Within ωB97M-V without VV10//ωB97X-D3(BJ), gaseous ZrCl3(NHtBu) (name: (tert-butylamido)trichlorozirconium) (remark: not checked against measurements) is found to have an isotropic static electronic polarizability of 21.0 Å³.
Within r2SCAN on PBEsol geometries, C randomly substituted for N in TiN in No. 225 (N-site fraction 24%, overall site fraction 12.0/100) is found to have a density of states at the Fermi level of 0.36 states/(eV atom).
Within HSE, near-interface oxygen vacancy in a-ZrO2/a-SiO2 (5.6 Å from interface 1 in a-ZrO2, coordinated by 3 Zr) (remark: one site in one model; the glass itself may hold the carrier; this method missed its lab check) is found to have a thermodynamic charge-state transition energy (+1/0) measured from the valence band top of amorphous ZrO2 of 4.46 eV, a depth of the (+1/0) defect level below the conduction band edge of amorphous ZrO2 of 0.60 eV, a thermodynamic charge-state transition energy (+1/0) measured from the valence band top of amorphous SiO2 of 5.15 eV and a depth of the (+1/0) defect level below the conduction band edge of amorphous SiO2 of 2.33 eV.
Within r2SCAN+rVV10, oxygen vacancy (V_O) close to the interface between amorphous SiO2 and amorphous InGaZnO4 (model 2) (5.4 Å into the amorphous SiO2 from interface 1, total charge 0, reaction: Si-Si + HF → Si-F + H-Si) (remark: one path at one site in one model; not checked against measurements) is found to have an activation energy of the forward reaction of 1.97 eV, a reverse activation energy of 2.87 eV and a reaction energy of -0.91 eV.
Within rev-vdW-DF2, decomposition of surface-bound CI into carbon and I adatoms on Ru(0001) (remark: not checked against measurements) is found to have a reaction energy for separately adsorbed reactants and products of -1.91 eV.
Ta substituting for Ga in ZnInGaO4 in No. 160 (ordered cell, defect charge +2, defect density 1e20 cm⁻³, relaxation time approximation at 300 K, scattering by free carriers not included) was studied in HSE06 (partly with r2SCAN force constants) + T-matrix and Boltzmann transport (remark: the same calculation in r2SCAN missed its lab check on dopants that give free carriers; the defect's scattering is probably a little low; the real, disordered material conducts heat much less well), where its upper cutoff frequency for 50% of the cumulative phonon thermal conductivity equals 1.5 THz and its phonon mean free path Λ corresponding to a normalized cumulative thermal conductivity of 50% equals 210 nm.
Within PBE0-D3(BJ)//ωB97X-D3(BJ), the gas-phase dissociation ZrF4(py) → ZrF3(py) + F (py: pyridine) (remark: not checked against measurements) is found to have a bond dissociation energy at 0 K of 6.26 eV.
the gas-phase ion-pair formation e⁻ + HfCp2H2 → HfCpH2⁺ + Cp⁻ + e⁻ was studied in B2GP-PLYP-D3(BJ)//ωB97X-D3(BJ) (remark: not checked against measurements), where its reaction threshold energy from thermochemistry at 0 K equals 9.57 eV.